Calculated properties

Q: What does r²SCAN give for Cu2InSe2S in Cmc21?
A: The E_form is -0.5 eV/atom.